* Cu in Fm-3m, Si-C pair (Si on Cu's site and interstitial C), 108-site supercell, 4.04 Å apart, sharing 1 host neighbour, C beside 6 Cu: RPBE on rescaled r2SCAN geometries (remark: not checked against measurements) binding energy Eb (positive values indicate an attractive interaction) 0.018 eV